Compound; Space group; System; Theory; Remark; Formation energy E_f [eV]
Cd₇HgS₆Te₂; P3m1, trigonal; neutral V_{S} center (site 6 of 6), pure-element reservoirs, 48-atom supercell; r2SCAN+D3(BJ); -; 2.45
intermetallic MgCrPd₆; P4/mmm, tetragonal; neutral Hᵢ center, pure-element reservoirs, 32-atom supercell; PBEsol; -; -0.37
In₂Ga₂Al₃N₇ (indium gallium aluminum nitride); R3m, rhombohedral; neutral V_{Al} center (site 1 of 3), pure-element reservoirs, 42-atom supercell; PET-OMat-S (machine-learned potential); -; 8.38
ZrFe₆P₄ (zirconium iron phosphide); P6̄m2, hexagonal; neutral V_{P} center (9-fold site), pure-element reservoirs, 33-atom supercell; r2SCAN; doubtful; 2.39